Calculated properties

Task: estimate the RPBE result for CuHgO₂ (space group P3m1).
Answer: volume 15.3 Å³/atom

Task: estimate the PBE result for Ru₂CoNiAl₄ (space group R3̄m) (+2.4% uniaxial strain along [0001]).
Answer: volume 12.9 Å³/atom